Computed values

* LiPb2O2Br (Pmmn): r²SCAN magnetic moment 0.00 μB per atom
* KHfAsTe (R3m): GGA-PBE magnetic moment 0.00 μB per atom
* cobalt iron oxide (Co3Fe8O16) (P2/m): r2SCAN+U magnetic moment 0.56 μB per atom
* lithium copper oxide (Li3CuO2) (P42/mcm): r²SCAN magnetic moment 0.00 μB per atom
* sodium strontium arsenide (NaSrAs) (F-43m): r2SCAN+rVV10 magnetic moment 0.00 μB per atom
* titanium technetium silicide (Ti2TcSi6) (C222): r²SCAN magnetic moment 0.00 μB per atom
* RbTcF5 (P4/mmm): r2SCAN+rVV10 magnetic moment 0.00 μB per atom
* AuTl2 intermetallic (Pnma): r²SCAN magnetic moment 0.00 μB per atom
* Y3UOs4 intermetallic (Im-3m): GGA-PBE magnetic moment 0.00 μB per atom
* V2O3F4 (Cc): r2SCAN+U magnetic moment 0.00 μB per atom
* BaCo2O4 (Cmc21): HSE magnetic moment 0.00 μB per atom
* EuH2 (Pnma): r2SCAN+rVV10 magnetic moment 2.33 μB per atom